DFT results

compound  case  method  remark  ΔE_B(O 1s, initial state) with respect to the pristine-film O average [eV]  ΔE_B(O 1s, initial state) with respect to the same site in the defect-free cell [eV]
InGaZnO4 in the amorphous phase  O atom (bonded to 2 Ga and 2 Zn; to 2 Ga and 1 Zn without the defect; 3.65 Å from the defect) at interstitial H (charge -1; as a hydroxyl; nearest metals Zn at 2.4 Å, Zn at 2.4 Å, Zn at 2.5 Å, In at 2.7 Å and Ga at 2.8 Å)  r2SCAN  not checked against measurements; a learned potential made the glass; metals trap two of the electrons, and in HSE06 such forms are almost never as stable as charge +1; includes a lasting rearrangement of the glass; without the cell's charged background, about 0.2 eV higher per unit of positive charge; with the core hole its sign may differ  0.15  0.10